[rev-vdW-DF2] W: electronic DOS in a window of about ±0.2 eV centered on the Fermi energy = 0.466 states/eV per atom, average Fermi velocity = 8.003 10⁵ m/s, G_VRH = 153.7 GPa, Hill-averaged Young's modulus = 395.8 GPa, C11 = 530.6 GPa, C12 = 201.3 GPa; vs experiment: shear modulus = 150 GPa, Young's modulus = 411 GPa (fiber), C11 = 501 GPa (cubic, single crystal, 293 K), C12 = 198 GPa (bcc, single crystal, 298 K)